First-principles data

Compound; Symmetry; Method; Remark; Energy of mixing from NaF and NaBr in the Fm-3m structure [meV/atom]
Na4BrF3; Pm-3m; MS2; doubtful: it includes the strain energy of another functional's geometry; 212.0